According to r²SCAN, from the Fermi surface, indium gallium nitride (InGa5N4) [P3m1] has a mean plasma energy ħω_p of 4.25 eV. According to r²SCAN+rVV10, from the Fermi surface, Ca3GeCl3 [Pm-3m] has a mean plasma energy ħω_p of 2.45 eV. At the r²SCAN, from the Fermi surface level, VTaCS2 [Pnma] shows a mean plasma energy ħω_p of 1.87 eV. At the r²SCAN+rVV10, from the Fermi surface level, TaS3 [C2/m] shows a mean plasma energy ħω_p of 2.04 eV. At the r²SCAN, from the Fermi surface level, hafnium tantalum carbide (Hf3TaC4) [Pm-3m] shows a mean plasma energy ħω_p of 5.33 eV. According to r²SCAN, from the Fermi surface, barium tantalum oxide (Ba3Ta4O12) [Im-3m] has a mean plasma energy ħω_p of 3.67 eV. According to r²SCAN, from the Fermi surface, magnesium rhenium carbide (MgReC2) [P6_3/mmc] has a mean plasma energy ħω_p of 4.07 eV. At the r²SCAN+rVV10, from the Fermi surface level, Sn2SbAs3 [P-3m1] shows a mean plasma energy ħω_p of 8.30 eV. At the r²SCAN, from the Fermi surface level, Na7CN2 [P4/mmm] shows a mean plasma energy ħω_p of 3.85 eV. At the r²SCAN, from the Fermi surface level, MgTi3N4 [Cmmm] shows a mean plasma energy ħω_p of 4.98 eV. According to r²SCAN, from the Fermi surface, NaCu2Ga8 intermetallic [I4/mmm] has a mean plasma energy ħω_p of 6.08 eV.